First-principles data

AgBaSb [P6̄m2, no. 187] by DFT (r2SCAN) → density 6.36 g/cm³, energy above competing phases 10 meV/atom, cohesive energy 3.41 eV/atom